First-principles data

| compound | space group | system | theory | result | lab value |
|---|---|---|---|---|---|
| C15 Mg2Gd | - | - | GGA-PBEsol | density 4.451 g/cm³; mean distance to the nearest neighbour 3.179 Å; lattice constant a 8.501 Å; mean distance from the Mg site to its 6 nearest neighbours 3.006 Å | a = 8.576 Å (Cu2Mg type) |
| CsCl-type AlRu | - | (001) in-plane biaxial strain of -1.5% | GGA-PBEsol | density 8.193 g/cm³; mean distance to the nearest neighbour 2.565 Å; shortest distance from Ru to its first shell of neighbours 2.565 Å; longest distance from Ru to its first shell of neighbours 2.565 Å; strain normal to the (001) plane 1.467 % | unstrained AlRu (CsCl type (B2), Pm-3m): density = 7.87 g/cm³ (theoretical density) |
| HfGe3O8 | Immm | - | GGA-PBE | density 6.867 g/cm³; mean distance to the nearest neighbour 1.929 Å; lattice constant a 6.013 Å; lattice constant b 6.423 Å; lattice constant c 6.566 Å; mean distance from the Ge site to its 6 nearest neighbours 1.942 Å | - |
| NiCoSi | F-43m | - | GGA-PBE | density 6.280 g/cm³; mean distance to the nearest neighbour 2.322 Å; lattice constant a 5.362 Å; mean distance from the Co site to its 4 nearest neighbours 2.322 Å | - |
| Nb2O5 | Pmmn | - | GGA-PBEsol | density 4.547 g/cm³; mean distance to the nearest neighbour 1.862 Å; lattice constant a 3.817 Å; lattice constant b 12.90 Å; lattice constant c 3.944 Å; mean distance from the Nb site to its 5 nearest neighbours 1.962 Å | Nb2O5 (phase not stated): density = 4.7 g/cm³ |
| WMoN2Br2 | P-6m2 | - | PBE+D3(BJ) | density 8.941 g/cm³; mean distance to the nearest neighbour 2.356 Å; lattice constant a 3.034 Å; lattice constant c 10.89 Å; mean distance from the Br site to its 3 nearest neighbours 2.629 Å | - |
| VNbCSi | R3m | - | GGA-PBEsol | density 6.032 g/cm³; mean distance to the nearest neighbour 2.208 Å; lattice constant a 3.008 Å; lattice constant c 19.38 Å; mean distance from the V site to its 3 nearest neighbours 2.013 Å | - |
| Ni3Si5Sb | P3m1 | - | GGA-PBEsol | density 5.550 g/cm³; mean distance to the nearest neighbour 2.334 Å; lattice constant a 3.815 Å; lattice constant c 10.40 Å; mean distance from the Sb site to its 10 nearest neighbours 2.897 Å | - |
| CdPdMgLi | F-43m | - | GGA-PBE | density 6.032 g/cm³; mean distance to the nearest neighbour 2.817 Å; lattice constant a 6.506 Å; mean distance from the Cd site to its 8 nearest neighbours 2.817 Å | - |
| In2B3As5 | Imm2 | - | r²SCAN | density 5.651 g/cm³; mean distance to the nearest neighbour 2.212 Å; lattice constant a 3.679 Å; lattice constant b 18.52 Å; lattice constant c 5.493 Å; mean distance from the As site to its first shell of neighbours 2.155 Å | - |
| PbRu4Si3 | R3 | - | r²SCAN | density 9.857 g/cm³; mean distance to the nearest neighbour 2.443 Å; lattice constant a 6.789 Å; lattice constant c 8.808 Å; mean distance from the Pb site to its 13 nearest neighbours 2.868 Å | - |
| ordered PtCoGe0.5Si1.5 | Pm | - | GGA-PBEsol | density 10.22 g/cm³; mean distance to the nearest neighbour 2.346 Å; lattice constant a 5.290 Å; lattice constant b 3.447 Å; lattice constant c 5.923 Å; β of the conventional cell 90.28 ° | - |